Simulation summary

Calculations on GaInCu2Se4 in I-4 (+4.5% uniaxial strain along [001]) with HSE03 yield a computed band gap of 0.7 eV.
Calculations on Co3Ni2Si10 in R-3m (-4.5% biaxial strain in the (11-20) plane, other dimensions held) with DFT-LDA yield a computed band gap of 0.0 eV.
With PBE+D3(BJ), we obtain for Al2PAs in R3m (+2.4% biaxial strain in the (0001) plane) a computed band gap of 1.5 eV.
Calculations on SnGePb3 in Cm with DFT-LDA yield a computed band gap of 0.0 eV.
Calculations on Al2SbAs in R3m (-2.4% biaxial strain in the (0001) plane) with GW (G0W0 from PBE) yield a computed band gap of 1.3 eV.
In experiments on unstrained BN (hexagonal, P63/mmc), the band gap is 6.0 eV. With DFT-LDA, we obtain for h-boron nitride in P63/mmc (-1% biaxial strain in the (0001) plane) a computed band gap of 3.5 eV.
With WC, we obtain for Sn6CuPd5 in P-3m1 a computed band gap of 0.0 eV.
Calculations on AuCs3S in P63/mmc with r²SCAN yield a computed band gap of 2.0 eV.
Calculations on NaAu2ClBr2 in P3m1 (at 0.5 GPa) with GGA-PBE yield a computed band gap of 0.0 eV.
With GGA-PBEsol, we obtain for SnTi2CaO6 in P4/mmm a computed band gap of 0.9 eV.
Calculations on In2PAs in P3m1 with PBE+D3 (remark: doubtful: the gap is so narrow that the bands may be crossed or inverted) yield a computed band gap of 0.1 eV.
Calculations on a 2D form of GeSb2Se2Te2 with GGA-PBE yield a computed band gap of 0.5 eV.